## USi2(100) slab (#141), 5.8 Å thick film
HSEsol results
density of states within about 0.2 eV of the Fermi level: 0.565 states/eV per atom